DFT results

LAK ΔSCF on r²SCAN geometries gives a Zn atom (with a share of the trapped electrons; neighbours O at 1.93, 2.00 and 2.00 Å; nearest metal In at 2.49 Å; 2.43 Å from the defect) at interstitial H (charge -1; as a hydroxyl; nearest metals Zn at 2.4 Å, In at 2.7 Å, In at 2.8 Å, Zn at 2.9 Å and In at 2.9 Å) in low-density amorphous InGaZnO4 (4.75 g/cm³) (remark: not checked against measurements; a learned potential made the glass; metals trap two of the electrons, and in HSE06 such forms are almost never as stable as charge +1; includes a lasting rearrangement of the glass; without the cell's charged background, about 0.2 eV higher per unit of positive charge) a Zn 2p core-level shift (CLS) from the mean Zn binding energy in the pristine film of -0.38 eV.